{"compound": "bare Mo(110) surface", "system": "surface Mo atom (bonded to H and 10 Mo, and to Al of the adsorbate; 0.1 Å above the adsorbate-free surface's top heavy atom; one of 3 alike) beside reacted AlH3(NMe3) (split into C3H11AlN (on Mo) and H (on Mo)), surface coverage 0.89 nm⁻²", "method": "r²SCAN+rVV10", "remark": "other products may be lower", "bond length Mo-H [Å]": 1.86, "shortest bond length Mo-Mo [Å]": 2.70, "longest bond length Mo-Mo [Å]": 3.22, "bond length Mo-Al (to the adsorbate) [Å]": 2.55}